Simulation summary

compound	system	theory	remark	shortest S-Si distance from the solute [Å]	shortest S-Ni distance from the solute [Å]	shortest S-O distance from the solute [Å]	QTAIM charge of the S solute [e]	sulfur solute atomic volume from Voronoi analysis [Å³]
NiSi2(111)/α-quartz SiO2(0001) coincidence interface with Si and O terminations respectively, S on a Si site	most favorable segregation site, 1 solute per 0.88 nm², supercell with 7:4 surface cells, rotation angle 19.1°, in-plane strains in SiO2 of 2.4% and 2.4%	r2SCAN	an idealized interface, with no sites tried inside the SiO2; the partner has distorted	2.19	2.25	2.87	-1.25	20.0